Compound; Case; Theory; Remark; Result
CdI2-type HfS₂; Cl in an interstitial position; HSE06 hybrid DFT; "a lower state may be missing; the guest may have taken a host atom's site; this method missed its lab check"; highest stable defect charge state 1 e
In-Ga-Zn oxide (amorphous, 2:1:1 metal atomic ratio); "In atom (with a share of the trapped electrons; neighbours O at 2.07, 2.16 and 2.28 Å; nearest metal In at 3.08 Å; 2.8 Å from the defect) at an O vacancy holding one H (charge -1; as H on metal; the missing O was bonded to 3 In and 1 Zn; nearest metals Zn at 1.8 Å, In at 2.2 Å, In at 2.7 Å, In at 2.8 Å and In at 3.4 Å)"; HSE06 ΔSCF on r2SCAN geometries; "not checked against measurements; a learned potential made the glass; it may ionize in a larger cell; metals trap two of the electrons, and in HSE06 such forms are almost never as stable as charge +1; without the cell's charged background, about 0.2 eV higher per unit of positive charge"; In 3d XPS binding energy shift vs. the mean over In atoms in the defect-free film -0.76 eV
amorphous InGaZnO₄ generated with a cooling rate of 270 K/ps; "H atom (neighbours Zn at 1.83 Å (which has 5 O), Ga at 2.04 Å (4 O); nearest O at 2.30 and 2.33 Å) with the most spin in its sphere at interstitial H (charge 0; as H on metal; nearest metals Zn at 1.8 Å, Ga at 2.0 Å, Zn at 2.7 Å, In at 3.1 Å and Ga at 3.1 Å)"; r2SCAN meta-GGA; "a learned potential made the glass; the structure isn't a minimum in HSE06; this form is never the stable one in HSE06"; Ns↑ − Ns↓ in the atom's PAW sphere 0.258 electrons
tungsten segregated at the Ru(0001)∥O-terminated α-quartz SiO₂(0001) coincidence interface; A = 0.82 nm² per solute, coincidence lattice of 13:4 surface meshes, azimuthal rotation 13.9°, SiO₂ strained by -0.9% and -0.9%; r2SCAN meta-GGA; "not checked against measurements; an idealized interface, with no sites tried inside the SiO2; the fracture surfaces are metastable; the bare oxygen-rich face may have a lower form"; E_seg^FS, solute from a bulk substitutional site in Ru to the Ru fracture surface (negative = binding) -0.37 eV
SiOCH, modeled as methylated amorphous SiO₂ with 2.8 Si-CH₃ and 1.4 OH per nm²; reaction Mo(cht)(CO)3 → Mo(cht)(CO)2* + CO (Mo(cht)(CO)3 = tricarbonyl(cycloheptatriene)molybdenum), 1.45 nm² of surface per supercell; optB88-vdW//r2SCAN+rVV10; "not checked against measurements; one patch of a glass that a learned potential made; the slab may have a lower form"; "E(adsorbed products) − E(separated reactants) 0.64 eV; reaction energy between isolated reactants and isolated products 0.86 eV; gaseous product desorption energy 0.22 eV"
WOF₄(AsH₃)⁺ → F⁺ + WOF₃(AsH₃) in the gas phase; -; ωB97M-V//ωB97X-D3(BJ); not checked against measurements; dissociation energy (T = 0 K) 12.78 eV
β-Si₃N₄; H-on-N substitution, neutral defect at the N site (Wyckoff 2c, threefold axis), with H relaxing away from the lattice site; r2SCAN meta-GGA; rough, as an atom is too loosely held to be harmonic; "H self-force constant along the softest principal axis 1.9 eV/Å²; on-site force constant of H along the intermediate principal axis 2.9 eV/Å²; maximum principal value of the onsite force-constant tensor Φii of the hydrogen atom 23.5 eV/Å²"
an isolated pair of neutral C and O atoms; lowest electronic state found, spin-unrestricted; scalar-relativistic Hartree-Fock; unlike r2SCAN's; "net unpaired electron count at an internuclear distance of 0.2 Å 2; net unpaired electron count at an internuclear distance of 0.35 Å 2"